DFT results

RPBE predicts that Ru_2 on clean Ti-terminated TiN(111) (lowest-energy geometry found, no chemical reaction with the support) (remark: the same calculation in r2SCAN+rVV10 missed its lab check; the program warned about an electronic state; the slab's magnetism may be an artefact) has a cluster binding energy per atom vs. separated adatoms on the surface (positive = bound) of -0.05 eV and an energy to remove one atom from the cluster as an isolated adatom of -0.09 eV.
r2SCAN+rVV10 gives 3-atom Bi cluster on H-covered Si(100)-(2×1), each dimer atom bearing one H (lowest-energy geometry found, no chemical reaction with the support) (remark: this method missed its lab check; rests on an intact structure that is metastable against reacting with the surface) a cluster binding energy per atom vs. separated adatoms on the surface (positive = bound) of 1.37 eV, an energy to remove one atom from the cluster as an isolated adatom of 2.08 eV and a mean adsorption energy per atom relative to free atoms (positive = exothermic) of 1.63 eV.